Crystal	Symmetry	Method	Average partial charge on barium by Bader partitioning [e]	Average partial charge on gallium by Bader partitioning [e]	Average partial charge on antimony by Bader partitioning [e]	Average partial charge on sulfur by Bader partitioning [e]
BaGaSbS₄	P2₁/m	r2SCAN+rVV10	1.55	1.30	1.30	-1.04